r2SCAN+rVV10 on rev-vdW-DF2 geometries gives an ordered monolayer of the sulfonic acid C18H38O3S (R-SO3H → RSO3* + ½ H2, R = octadecyl) on unmodified aluminum (111) (2-molecule cell, 4.15 molecules/nm²) (remark: this kind of calculation missed its lab check; such changes were mostly too negative; a thicker slab binds a little more weakly) a change in work function on coating of -1.15 eV.
BEEF-vdW on rev-vdW-DF2 geometries predicts that an ordered monolayer of the aminosilane C10H16F9NSi (O-H* + R-SiMe2(NMe2) → O-SiMe2R* + HNMe2, R = 1H,1H,2H,2H-perfluorohexyl) on 4H-SiC(0001), with one OH on each top Si atom (1-molecule cell, 2.44 molecules/nm²) (remark: this kind of calculation missed its lab check; on the hexagonally stacked one of this polytype's two terraces; such changes were mostly too negative; the uncoated slab has two close forms, which differ in work function) has a change in work function on coating (the step in the vacuum level, with no band bending) of 0.94 eV.
optB88-vdW on rev-vdW-DF2 geometries predicts that an ordered monolayer of the thiol C6HF5S (R-SH → RS* + ½ H2, R = pentafluorophenyl) on bare Cu(100) (3.94 molecules per nm², 2 per cell) (remark: this kind of calculation missed its lab check; without the metal adatoms that real thiolates bind; such changes were mostly too negative; noisy by about 0.05 eV) has a change in work function on coating of 0.44 eV.
r2SCAN+rVV10 on rev-vdW-DF2 geometries gives an ordered monolayer of the phosphonic acid C4H11O3P (R-PO(OH)2 → RPO3* + H2, R = butyl) on unmodified silver (111) (1-molecule cell, 4.63 molecules/nm²) (remark: this kind of calculation missed its lab check; such changes were mostly too negative) a change in work function on coating of 0.68 eV.
optB88-vdW on rev-vdW-DF2 geometries gives an ordered monolayer of the alkyne C20H38 (R-C≡CH → RCC* + ½ H2, R = octadecyl) on bare (110)-oriented NiAl surface (2-molecule cell, 3.46 molecules/nm²) (remark: this kind of calculation missed its lab check; such changes were mostly too negative; noisy by about 0.05 eV) a change in work function on coating of -1.51 eV.
optB88-vdW on rev-vdW-DF2 geometries gives an ordered monolayer of the sulfonic acid C10H5F17O3S (R-SO3H → RSO3* + ½ H2, R = 1H,1H,2H,2H-perfluorodecyl) on bare (100)-oriented TiN surface (2-molecule cell, 3.74 molecules/nm²) (remark: this kind of calculation missed its lab check; such changes were mostly too negative; noisy by about 0.05 eV) a change in work function on coating of 2.29 eV.
rev-vdW-DF2 predicts that an ordered monolayer of the carboxylic acid C5H10O2 (R-COOH → RCOO* + H*, R = butyl, H* on a surface anion) on bare (10-10)-oriented GaN surface (1-molecule cell, 3.04 molecules/nm²) (remark: this kind of calculation missed its lab check; such changes were mostly too negative) has a change in work function on coating (the step in the vacuum level, with no band bending) of -1.37 eV.
rev-vdW-DF2 predicts that an ordered monolayer of the carboxylic acid C13H23F3O2 (R-COOH → RCOO* + H*, R = 12,12,12-trifluorododecyl, H* on a surface anion) on pristine (10-10) surface of wurtzite ZnO (2-molecule cell, 2.39 molecules/nm²) (remark: this kind of calculation missed its lab check; such changes were mostly too negative) has a change in work function on coating (the step in the vacuum level, with no band bending) of -0.68 eV.
optB88-vdW on rev-vdW-DF2 geometries predicts that an ordered monolayer of the carboxylic acid C8H8O2 (R-COOH → RCOO* + H*, R = benzyl, H* on a surface anion) on bare (10-10)-oriented AlN surface (1-molecule cell, 3.24 molecules/nm²) (remark: this kind of calculation missed its lab check; such changes were mostly too negative) has a change in work function on coating (the step in the vacuum level, with no band bending) of -1.35 eV.
optB88-vdW on rev-vdW-DF2 geometries predicts that an ordered monolayer of C6H6O (R-OH → RO* + ½ H2, R = phenyl) on unmodified molybdenum (110) (2-molecule cell, 4.09 molecules/nm²) (remark: this kind of calculation missed its lab check; such changes were mostly too negative; noisy by about 0.05 eV; a ring has leant over, and binds through its carbons) has a change in work function on coating of -1.12 eV.
rev-vdW-DF2 predicts that an ordered monolayer of the aminosilane C10H16F9NSi (O-H* + R-SiMe2(NMe2) → O-SiMe2R* + HNMe2, R = 1H,1H,2H,2H-perfluorohexyl) on β-Si3N4(0001) with 6.0 OH and 6.0 NH per nm² (2 molecules per nm², 1 per cell) (remark: this kind of calculation missed its lab check; such changes were mostly too negative) has a change in work function on coating (the step in the vacuum level, with no band bending) of -0.39 eV.
optB88-vdW on rev-vdW-DF2 geometries gives an ordered monolayer of the phosphonic acid C6H2F5O3P (R-PO(OH)2 → RPO3H* + H*, R = pentafluorophenyl, H* on a surface anion) on pristine m-HfO2(001) (2-molecule cell, 3.79 molecules/nm²) (remark: this kind of calculation missed its lab check; such changes were mostly too negative; the surface may rebuild to a lower form; protons moved, so the layer isn't quite the equation's product; includes a rearrangement of the surface) a change in work function on coating (the step in the vacuum level, with no band bending) of -0.52 eV.